Task: estimate the PBEsol result for Hf2Ti3VN6 [Cm].
Answer: near-Fermi-level density of states (DOS, window half-width ≈ 0.4 eV) 0.405 states/eV per atom

Q: What does rVV10 give for NbSeTe [P-6m2] (P-6m2 chemical order, 30% hetero-pairs) (remark: doubtful)?
A: The near-Fermi-level density of states (DOS, window half-width ≈ 0.4 eV) is 0.818 states/eV per atom.

Task: estimate the PBE result for TaNb3Se8 [P2/m].
Answer: near-Fermi-level density of states (DOS, window half-width ≈ 0.4 eV) 0.644 states/eV per atom

Task: estimate the r²SCAN result for TaVN2 [P-6] (under uniaxial strain of +1.5% in the [1-100] direction).
Answer: near-Fermi-level density of states (DOS, window half-width ≈ 0.4 eV) 0.224 states/eV per atom

Task: estimate the LAK result for InAg3O2 [Pmma].
Answer: near-Fermi-level density of states (DOS, window half-width ≈ 0.4 eV) 0.127 states/eV per atom

Q: What does PBEsol give for Nb3W3Co6Ni [Cm]?
A: The near-Fermi-level density of states (DOS, window half-width ≈ 0.4 eV) is 1.127 states/eV per atom.

Q: What does PBEsol give for Sr3CuFe2O6 [P4/mmm] (-0.8% (001) biaxial strain)?
A: The near-Fermi-level density of states (DOS, window half-width ≈ 0.4 eV) is 0.428 states/eV per atom, the electron spin polarization in an energy window around EF is -57.28 %, the max. atomic spin moment ms is 2.415 μB, the E_strained − E_unstrained is 1.620 meV per atom and the average in-plane stress (σxx + σyy)/2 (tensile > 0) is -2.468 GPa.

Q: What does r²SCAN give for B3V3N8 [P-6] (remark: doubtful)?
A: The near-Fermi-level density of states (DOS, window half-width ≈ 0.4 eV) is 0.159 states/eV per atom.

Task: estimate the PBEsol result for Mg2VO4 [Fd-3m] (ferromagnetic order) (remark: doubtful: the average over energy may be far from the value at the Fermi level itself, and can even change the other way).
Answer: near-Fermi-level density of states (DOS, window half-width ≈ 0.4 eV) 0.369 states/eV per atom

Task: estimate the PBEsol result for Fe3Co8Pd [P2/m] (+1% biaxial strain in the (010) plane).
Answer: near-Fermi-level density of states (DOS, window half-width ≈ 0.4 eV) 1.106 states/eV per atom, electron spin polarization in an energy window around EF -47.12 %, max. atomic spin moment ms 2.626 μB, E_strained − E_unstrained 1.540 meV per atom and average in-plane stress (σxx + σyy)/2 (tensile > 0) 2.221 GPa

Task: estimate the LDA result for Ta2WMoSe8 [Imm2].
Answer: near-Fermi-level density of states (DOS, window half-width ≈ 0.4 eV) 0.385 states/eV per atom

Q: What does LDA give for Nb5N6 [P6_3/mcm] (remark: doubtful)?
A: The near-Fermi-level density of states (DOS, window half-width ≈ 0.4 eV) is 0.290 states/eV per atom.

Q: What does PBEsol give for Nb2WMoS8 [P3m1] (remark: doubtful)?
A: The near-Fermi-level density of states (DOS, window half-width ≈ 0.4 eV) is 0.350 states/eV per atom.

Task: estimate the PBE result for La5Ge3 [P6_3/mcm].
Answer: near-Fermi-level density of states (DOS, window half-width ≈ 0.4 eV) 1.025 states/eV per atom

Task: estimate the r²SCAN result for TiTa2NbO8 [C2/m].
Answer: near-Fermi-level density of states (DOS, window half-width ≈ 0.4 eV) 0.526 states/eV per atom

Task: estimate the LDA result for TiVW2N2 [C2].
Answer: near-Fermi-level density of states (DOS, window half-width ≈ 0.4 eV) 0.452 states/eV per atom